{"formula": "otherwise H-covered Si(001)-2×1, with one Ge atom just under the site", "case": "reaction Cl* + H* → HCl(g) (recombinative desorption) at neighbouring atoms of two dimers in one row (Si-Cl and Si-H), 2.36 nm² cell", "xc": "HSE06-D3(BJ)//r2SCAN+rVV10 with a CCSD(T) cluster correction", "remark": "not checked against measurements", "reaction energy (to the adsorbed products, before desorption) [eV]": 3.20}
{"formula": "free-standing ZrO2 slab (parent phase: monoclinic P21/c, orientation: (110), cation layers: 8)", "case": "NH substituted for O on both faces, 3 per face per 39 Å² cell", "xc": "HSE06 on r2SCAN+rVV10 geometries", "remark": "not checked against measurements; sensitive to the arrangement of H; the k-mesh can miss a band edge", "ionisation energy (mean of both faces) [eV]": 5.63, "electron affinity (mean of both faces) [eV]": 1.15, "theoretical band gap (counting any surface states) [eV]": 4.48}
{"formula": "gaseous Be(OH)", "case": "name: hydroxoberyllium", "xc": "binary-encounter-Bethe (BEB) theory on Hartree-Fock orbitals with an ωB97M-V threshold", "remark": "not checked against measurements", "total electron-impact ionization cross section at 10 eV [Å²]": 0.294, "total electron-impact ionization cross section at 12 eV [Å²]": 0.600, "total electron-impact ionization cross section at 15 eV [Å²]": 1.04, "total electron-impact ionization cross section at 20 eV [Å²]": 1.84, "total electron-impact ionization cross section at 30 eV [Å²]": 2.91, "total electron-impact ionization cross section at 50 eV [Å²]": 3.68}
{"formula": "one Ir atom on free-standing monolayer h-BN with a 21.8° tilt boundary of pentagons and heptagons, with B-B bonds", "case": "at the transition state for passing through", "xc": "r2SCAN+rVV10", "height above the sheet's mid-plane [Å]": 0.60, "Bader charge of Ir [e]": -0.31, "Hirshfeld moment of Ir [μB]": 0.61, "net spin moment [μB]": 1, "shortest Ir-N distance [Å]": 1.91, "shortest Ir-B distance [Å]": 1.99}